Calculated properties

r2SCAN+rVV10 gives GaN(0001), with three F for every four top Ga atoms, after replacing 5.7 N per nm² by 3 F each (1.05 nm² surface cell) (remark: a rebuilt layer, which a real surface needn't reach; from a provisional projection; the polar slab has an unscreened field) a mean ICOHP of the intact back bonds to F before the modification (lifted surface Ga bonded to 3 F of the added atoms) of -2.51 eV and a mean ICOHP of the intact back bonds to F after the modification (lifted surface Ga bonded to 3 F of the added atoms) of -4.39 eV.